Simulation summary

When Te on O's site in monoclinic ZrO2 in P21/c (on the O site with 4 Zr neighbours at a mean 2.21 Å, net spin 0 μB at charge +6 and 1 μB at charge +5) is calculated with HSE06 (remark: it has rearranged away from the named sites; one charge is never the lowest (negative U); an unsure charge correction), the mass-weighted displacement ΔQ between the charge states (+6/+5) is 5.90 amu^½ Å and the largest displacement of an atom between the charge states (+6/+5) is 1.04 Å.
We ran DD-r2SCAN on Ga-site Co (Co_Ga) in monoclinic ZnGaInO4 in P2/m, #10 (cation-ordered cell, M = 3 μB at charge +1, M = 4 μB at charge 0) (remark: the spin is unsure) and found that its mass-weighted displacement ΔQ between the charge states (+1/0) is 1.86 amu^½ Å and its largest displacement of an atom between the charge states (+1/0) is 0.17 Å.